Simulation summary

| Compound | Symmetry | Functional | Result |
|---|---|---|---|
| C20H28MnNa2O26 | C2/m | r²SCAN+U+rVV10 | nearest neighbours (H–O) 0.97 Å; nearest neighbours (H–C) 1.08 Å; nearest neighbours (C–O) 1.22 Å; nearest neighbours (C–C) 1.39 Å; nearest neighbours (Mn–O) 2.12 Å; nearest neighbours (Na–O) 2.29 Å |
| γ-tungsten oxide (W18O49) | - | r²SCAN+U | nearest neighbours (W–O) 1.78 Å |
| ZrPdPt4 | C2/m | r²SCAN | nearest neighbours (Pt–Pt) 2.80 Å; nearest neighbours (Zr–Pd) 2.80 Å |
| CsCaMnCl6 | C2 | r²SCAN+U+rVV10 | nearest neighbours (Mn–Cl) 2.31 Å; nearest neighbours (Ca–Cl) 2.65 Å; nearest neighbours (Cs–Cl) 3.42 Å |
| MnNpTiO6 | P-31c | r²SCAN+U | nearest neighbours (Ti–O) 1.97 Å; nearest neighbours (Np–O) 2.06 Å; nearest neighbours (Mn–O) 2.23 Å |
| ReO3-type calcium hexafluorozirconate | - | r²SCAN | nearest neighbours (Zr–F) 2.01 Å; nearest neighbours (Ca–F) 2.25 Å |
| LiTl2HgBr5 | Cmc21 | r²SCAN+rVV10 | nearest neighbours (Li–Br) 2.45 Å; nearest neighbours (Hg–Br) 2.70 Å; nearest neighbours (Tl–Br) 3.19 Å |
| La4PtTe2S | P2/m | r²SCAN+rVV10 | nearest neighbours (La–Pt) 2.91 Å; nearest neighbours (La–S) 2.96 Å; nearest neighbours (La–Te) 3.23 Å |
| Ca2PdAu3Al4 | P-4m2 | r²SCAN | nearest neighbours (Au–Al) 2.52 Å; nearest neighbours (Pd–Al) 2.53 Å; nearest neighbours (Ca–Au) 3.30 Å |
| LaAgAu2 | Pmmn | r²SCAN | nearest neighbours (Ag–Au) 2.90 Å; nearest neighbours (La–Au) 3.11 Å |
| NaEu2AlP3 | C2/m | r²SCAN | nearest neighbours (P–P) 2.32 Å; nearest neighbours (Al–P) 2.34 Å; nearest neighbours (Na–P) 2.65 Å; nearest neighbours (Eu–P) 2.96 Å |
| Pt4GaSi | P4/mmm | r²SCAN | nearest neighbours (Pt–Si) 2.46 Å; nearest neighbours (Pt–Ga) 2.52 Å |
| La2HfIr4Ge3 | P-4m2 | r²SCAN | nearest neighbours (Ir–Ge) 2.50 Å; nearest neighbours (Hf–Ir) 2.64 Å; nearest neighbours (La–Ge) 3.23 Å |
| Ba2Zn3 | Immm | r²SCAN | nearest neighbours (Zn–Zn) 2.51 Å; nearest neighbours (Ba–Zn) 3.47 Å |
| Pb2CdCl6 | Pnnm | r²SCAN+rVV10 | nearest neighbours (Cd–Cl) 2.64 Å; nearest neighbours (Pb–Cl) 2.87 Å |
| CaLa2Te3 | Immm | r²SCAN+rVV10 | nearest neighbours (Ca–Te) 3.14 Å; nearest neighbours (La–Te) 3.22 Å |